Crystal & Space group & Functional & Result \\
\hline
Zr5Cd & P4/mmm, no. 123 & LDA & near-Fermi-level density of states (DOS, window half-width ≈ 0.2 eV) 1.173 states/eV per atom \\
TiNi2Cu & P4/mmm, no. 123 & RPA@r2SCAN & ΔEf -0.3 eV/atom \\